## Hf3TiO8 (space group No. 121)
DFT (r2SCAN) results
density ρ: 9.04 g cm⁻³
signed distance to the hull of all other phases (positive above): 35 meV atom⁻¹
cohesive energy of the solid: 7.52 eV/atom